Simulation summary

* FeCo2Ni in P4/mmm: LDA magnetization M 1.47 Bohr magnetons per atom